## Ge(111), with one H on each top Ge atom, etch step (*Ge)GeF3 + F(g) → *Ge• + GeF4(g) (F• breaking the last Ge-Ge back bond; once the site has reacted with 2 HF), 1.25 nm² cell
HSE06-D3(BJ)//r2SCAN+rVV10 results
remark: not checked against measurements; its electronic state is in doubt
ΔE (separated reactants → separated products): -2.73 eV
reaction energy before product desorption, relative to the separated reactants: -3.05 eV
product desorption energy: 0.32 eV

## the aqueous conversion of [Pb(SO4)(OH)(H2O)3]⁻ (square pyramidal, singlet, ligand bound by 1 sulfuryl O) to [Pb(SO4)(OH)(H2O)]⁻ (trigonal pyramidal, singlet, ligand bound by 1 sulfuryl O), balanced by liquid water; ligand, in any protonation state: sulfate
ωB97M-V/SMD//B3LYP-D4 with 12 explicit outer waters and a learned potential's vibrations results
remark: not checked against measurements; unsure by about 10 kJ/mol
standard ΔG at 25 °C: 8.0 kJ/mol